First-principles data

When chlorine incorporated on the phosphorus sublattice in hexagonal ordered Hf0.5Zr0.5As0.5P0.5 (P63mc) (1-in-8 replacement) is calculated with r2SCAN+SOC (remark: doubtful: it includes the strain energy of another functional's geometry), the substitutional energy is 2.15 eV.